Calculations on K$_3$Mg$_2$Mn$_4$Zn$_6$P$_9$ (space group C2/m, monoclinic) with DFT (r2SCAN) yield a formation energy of -0.49 eV/atom.

With r2SCAN+rVV10, we obtain for YCF$_7$ (space group P2$_1$/c, monoclinic) a formation energy of -3.10 eV/atom.

With DFT (r2SCAN), we obtain for Ag2PdAl (space group P21) a formation energy of -0.44 eV/atom.

Calculations on Cu$_2$Hg$_2$SiSe$_5$ (space group C222$_1$, orthorhombic) with r2SCAN+rVV10 yield a formation energy of -0.31 eV/atom.

With DFT (r2SCAN), we obtain for Zr$_2$W$_3$B$_3$ (space group P2/m, monoclinic) a formation energy of -0.52 eV/atom.

Calculations on TaGa$_2$Ge$_2$ (space group Pmma, orthorhombic) with DFT (r2SCAN) yield a formation energy of -0.10 eV/atom.

With DFT (r2SCAN), we obtain for NaCoH$_4$ (space group Cmcm, orthorhombic) a formation energy of -0.08 eV/atom.

Calculations on YAgTa$_2$Te$_6$ (space group P2$_1$/m, monoclinic) with r2SCAN+rVV10 yield a formation energy of -0.53 eV/atom.

With DFT (r2SCAN), we obtain for Nb$_4$Cr$_3$Cu$_3$ (space group P-3m1, trigonal) a formation energy of 0.07 eV/atom.

Calculations on Mg$_3$O$_2$(TeO$_3$) (space group Pmn2$_1$, orthorhombic) with r2SCAN+rVV10 yield a formation energy of -2.30 eV/atom.

Calculations on Li$_2$TaO$_3$ (space group C2, monoclinic) with DFT (r2SCAN) yield a formation energy of -2.66 eV/atom.

With r2SCAN+rVV10, we obtain for hafnium(IV) selenide (space group R-3m, rhombohedral) (no spin) a formation energy of -1.54 eV/atom.

With DFT (r2SCAN), we obtain for Ta4Pt5Ge5 (space group Cc) a formation energy of -0.53 eV/atom.

Calculations on V$_8$Cr$_4$Ni$_3$Si (space group Cmmm, orthorhombic) with DFT (r2SCAN) yield a formation energy of -0.16 eV/atom.

With r2SCAN+U, we obtain for Ruddlesden–Popper Sr$_3$V$_2$O$_7$ a formation energy of -2.98 eV/atom.

With DFT (r2SCAN), we obtain for YMgScZrO$_6$ (space group R3, rhombohedral) a formation energy of -3.60 eV/atom.

Calculations on Ag$_4$NiTe$_4$ (space group P2$_1$/c, monoclinic) with r2SCAN+rVV10 yield a formation energy of -0.08 eV/atom.

With DFT (r2SCAN), we obtain for KAl$_2$SbO$_6$ (space group P1, triclinic) a formation energy of -2.51 eV/atom.

With DFT (r2SCAN), we obtain for ScGa$_2$N$_3$ (space group Cmc2$_1$, orthorhombic) a formation energy of -1.03 eV/atom.

With r2SCAN+U+rVV10, we obtain for BiTiO$_3$ (space group P-1, triclinic) a formation energy of -2.43 eV/atom.

Calculations on LaRuSiO$_5$ (space group P2$_1$/c, monoclinic) with DFT (r2SCAN) yield a formation energy of -2.57 eV/atom.

With DFT (r2SCAN), we obtain for Ca5GeP2 (space group I4/mcm) a formation energy of -1.05 eV/atom.

With r2SCAN+rVV10, we obtain for Mn$_2$WAl (space group Fm-3m, cubic) a formation energy of -0.08 eV/atom.

Calculations on MgSc$_2$TaS$_6$ (space group P-31m, trigonal) with r2SCAN+rVV10 yield a formation energy of -1.63 eV/atom.